First-principles data

[spin-polarised G₀W₀@r2SCAN (with r2SCAN+U's spin-orbit coupling added)] cubic SrCu3Sn4O12 (Im-3, cubic), start: r²SCAN: fundamental gap from one-shot GW on top of r2SCAN with SOC included = 2.95 eV, conduction band edge spin splitting (r2SCAN+G0W0 with SOC) = 0.08 eV, E(lowest empty d) − E_CBM (G₀W₀/r²SCAN + SOC) = 0.76 eV
[spin-polarised G₀W₀@r2SCAN (with r2SCAN+U's spin-orbit coupling added)] monoclinic Mn(SeO3)2 (P21/c, monoclinic), start: r²SCAN: fundamental gap from one-shot GW on top of r2SCAN with SOC included = 3.34 eV, conduction band edge spin splitting (r2SCAN+G0W0 with SOC) = 0.44 eV, E(lowest empty d) − E_CBM (G₀W₀/r²SCAN + SOC) = 0.00 eV
[spin-polarised G₀W₀@r2SCAN (with PBEsol+U's spin-orbit coupling added)] orthorhombic VO (Pmmn, orthorhombic), start: r²SCAN: fundamental gap from one-shot GW on top of r2SCAN with SOC included = 2.34 eV, conduction band edge spin splitting (r2SCAN+G0W0 with SOC) = 0.00 eV, E(lowest empty d) − E_CBM (G₀W₀/r²SCAN + SOC) = 0.12 eV
[spin-polarised G₀W₀@r2SCAN (with r2SCAN+U's spin-orbit coupling added)] cubic NiO (Fm-3m, cubic), start: r²SCAN: fundamental gap from one-shot GW on top of r2SCAN with SOC included = 3.65 eV, conduction band edge spin splitting (r2SCAN+G0W0 with SOC) = 0.00 eV, E(lowest empty d) − E_CBM (G₀W₀/r²SCAN + SOC) = 0.23 eV